{"compound": "trigonal Ga5Al3N8", "space_group": "P3m1", "method": "HSE", "computed minimum direct band gap [eV]": 3.808}
{"compound": "triclinic Li6Cl2IBr3", "space_group": "P1", "method": "HSE", "computed Eg [eV]": 5.67}
{"compound": "monoclinic ZrSnSSe3", "space_group": "Cm", "method": "rVV10", "remark": "doubtful: it relaxed to a cell whose proportions differ from the given one's by over 8%", "formation energy per atom [eV per atom]": -0.90}
{"compound": "trigonal V2STe3", "space_group": "P-3m1", "method": "r²SCAN", "computed Eg [eV]": 0.00}
{"compound": "hexagonal HfTa2Nb3N6", "space_group": "P-6m2", "method": "optB86b-vdW", "mean density of states in a window of roughly ±0.4 eV centred on EF [states/eV per atom]": 0.233}
{"compound": "NaZr2SbTe2", "space_group": "R-3m", "method": "DFT-LDA", "formation energy per atom [eV per atom]": -0.90}
{"compound": "MgCdHg4Te6", "space_group": "P3m1", "system": "+1.5% biaxial strain in the (0001) plane, other dimensions held", "method": "GGA-PBEsol", "remark": "without LO-TO splitting", "highest optical phonon frequency at Γ [1/cm]": 244}
{"compound": "orthorhombic Mo2SnPb3", "space_group": "Fmm2", "method": "HSE", "bulk modulus K [GPa]": 117}
{"compound": "rhombohedral As2SSe2", "space_group": "R-3m", "system": "under biaxial strain of -3% in the (0001) plane", "method": "r2SCAN+D3(BJ)", "strain component in the direction normal to (0001) [%]": 2.511}
{"compound": "monoclinic CuAl5", "space_group": "P2/m", "system": "at the lattice parameters of AgAl5", "method": "WC", "mean density of states in a window of roughly ±0.2 eV centred on EF [states/eV per atom]": 0.389}
{"compound": "trigonal SrMgCu2Hg2", "space_group": "P-3m1", "method": "HSE12s", "remark": "without LO-TO splitting", "highest optical phonon frequency at Γ [1/cm]": 189}
{"compound": "cubic MnPd2Ga", "space_group": "Fm-3m", "method": "DFT-LDA", "net magnetic moment μ [μB per atom]": 0.97}